Calculated properties

Sn2HfSiS2Se6 in Cm, no. 8 by rev-vdW-DF2 (remark: doubtful: it includes the strain energy of another functional's geometry) → ΔHf -0.58 eV/atom
Nb2CdC in P63/mmc by HSE06 → ΔHf -0.47 eV/atom
Ti-Pb compound Ti2Pb in Cmcm, no. 63 by HSE06 (remark: doubtful: it relaxed to a cell whose proportions differ from the given one's by over 8%) → ΔHf -0.07 eV/atom
Ag-Cu compound Ag3Cu in Pm-3m, no. 221 by vdW-DF3-opt1 → ΔHf 0.08 eV/atom
barium magnesium nitride BaMgN12 in F222, no. 22 by r2SCAN → ΔHf -0.03 eV/atom
barium palladium platinum germanide Ba2PdPtGe6 in Amm2, no. 38 by LDA (remark: doubtful: it includes the strain energy of another functional's geometry) → ΔHf -0.70 eV/atom
zirconium scandium gallium nitride Zr6ScGa2N3 in C2/m, no. 12 by r2SCAN+D3(BJ)-ATM → ΔHf -1.13 eV/atom
AgCNS in R3m by PET-MAD-S 1.6 (machine-learned potential) → ΔHf 0.18 eV/atom [measured: AgCNS (C2/c): formation enthalpy = 21 kcal/mol]
LaNi2Mg in R-3m by SevenNet-l3i5 (machine-learned potential) → ΔHf -0.28 eV/atom
TaRh3 in P63/mmc by HSE06 → ΔHf -0.76 eV/atom
Hf3S5Se in Cm, no. 8 by rVV10 → ΔHf -1.63 eV/atom
yttrium scandium gold germanide YScAu2Ge2 in P3m1, no. 156 by rSCAN (remark: doubtful: it includes the strain energy of another functional's geometry) → ΔHf -0.85 eV/atom
Ag2CdGeCl6 in R3 by PBEsol → ΔHf -0.75 eV/atom
Ta-Hf-W-Mo compound TaHfW4Mo2 in P-4m2, no. 115 by r2SCAN+D3(BJ) → ΔHf -0.05 eV/atom
HgIn4P4Se in R3m, no. 160 by HSE06 → ΔHf -0.33 eV/atom
Pb2BiSbSe5 in Cm by LDA (remark: doubtful: it includes the strain energy of another functional's geometry) → ΔHf -0.32 eV/atom
Cs2BiOF5 in I4mm, no. 107 by HSE06 → ΔHf -2.20 eV/atom
Mo-Al-Cu compound MoAl2Cu in Pmmm, no. 47 by HSE06 → ΔHf -0.12 eV/atom
ordered PtSi1.25Ge0.75 in P-43m, no. 215 by r2SCAN → ΔHf -0.35 eV/atom
hafnium titanium sulfide Hf2TiS3 in P-62c, no. 190 by SCAN (remark: doubtful: it includes the strain energy of another functional's geometry) → ΔHf -1.67 eV/atom
ordered Ge0.7Sn0.3 in Imm2, no. 44 by LDA → ΔHf 0.05 eV/atom
ZnAlB4 in Immm by HSE06 (remark: doubtful: it includes the strain energy of another functional's geometry) → ΔHf 0.10 eV/atom
NbCu3 in Pm-3m by RPA@PBEsol (remark: doubtful: it includes the strain energy of another functional's geometry) → ΔHf 0.35 eV/atom
ordered PbGe0.6Si0.4 in R3m, no. 160 by r2SCAN+rVV10 (remark: doubtful: it includes the strain energy of another functional's geometry) → ΔHf 0.29 eV/atom